Formula  Symmetry  System  Functional  Ionization potential [eV]
MoTlOCl4  -  N(O) in a sheet, 1 in 4  HSE03  7.16
CuIn2Se3Cl  Cm  (010)-oriented surface, 10.2 Å film  LDA  5.52